Simulation summary

| crystal | system | functional | remark | P$_{min}$ (q = +1, E$_{F}$ at VBM), lowest principal value of the elastic dipole tensor P$_{ij}$ (P > 0 for expansion) [eV] | middle principal elastic dipole moment at charge +1, Fermi level at VBM (sign convention: positive expands the crystal) [eV] | elastic dipole tensor, max. principal value (q = +1, E$_{F}$ at VBM, > 0 for expansion) [eV] |
|---|---|---|---|---|---|---|
| fluorite CaF$_{2}$ | pair made of a sodium-for-calcium substitution and hydrogen at an interstitial site, energetically preferred configuration in each charge state | DD-r2SCAN | the supercell may bias an open shell's anisotropy; not checked against measurements | -2.1 | 4.4 | 8.3 |
| corundum (Al$_{2}$O$_{3}$) | pair made of a gallium-for-aluminum substitution and hydrogen at an interstitial site, energetically preferred configuration in each charge state | DD-r2SCAN | not checked against measurements | 3.6 | 8.6 | 16.1 |